Computed values

HfTaNbC3 (space group P4mm, no. 99), neutral Hf vacancy (site 1 of 2), 48-site supercell, all Δμ = 0 relative to the elemental phases / PET-OMat-S (machine-learned potential) / formation energy: 6.6 eV
ordered Zr0.8Ti0.2Zn (space group P4/mmm, no. 123), (110) surface plane, film thickness 4.6 Å / DFT-LDA / work function: 4.3 eV
Cs5Nb2S4Br9 (space group Immm, no. 71), neutral Br vacancy (site 3 of 3), 40-atom host supercell / GGA-PBEsol / net spin moment of the cell: 1 μB / largest spin moment on one atom: 0.594 μB
La3Cu2Zn (space group P4/mmm, no. 123) / r²SCAN / density of states within about 0.2 eV of the Fermi level: 0.878 states/eV per atom
Ag4Si2Te5Se (space group Cm, no. 8) / r2SCAN+D3(BJ) / formation energy: -0.1 eV/atom
Ba2GaSe (space group Cmcm, no. 63) / SG4 / density of states within about 0.2 eV of the Fermi level: 0.753 states/eV per atom
ScTiGe4 (space group Amm2, no. 38), (010) surface plane, film thickness 9.3 Å / HSE (remark: doubtful: it includes the strain energy of another functional's geometry) / surface energy: 1.6 J/m2
FeNi5Pt (space group Imm2, no. 44) / r²SCAN (remark: doubtful: it includes the strain energy of another functional's geometry) / formation energy: -0.1 eV/atom
BaCdOS, (11-20) film, about 8 Å thick (on the ordered crystal's own axes), with Ca for the outermost Ba / r²SCAN / electron affinity: 3.0 eV
Hf6Zr2Mn (space group P-62m), Y substituting for Zr, 1 in 6 / HSEsol / density of states within about 0.4 eV of the Fermi level: 0.893 states/eV per atom
lithium niobate-type MgTiO3, substitutional Ir on the Ti site, 7.14% Ir doping / HSE / lattice constant a: 5.063 Å / lattice constant c: 13.70 Å / mean distance from the doped site to its 3 nearest neighbours: 1.978 Å / change in volume per atom: 0.112 %
Co2Al2Ge (space group P-3m1, no. 164), neutral Co self-interstitial, 30-site supercell, all Δμ = 0 relative to the elemental phases / MACE-MPA-0 (machine-learned potential) / formation energy: -0.8 eV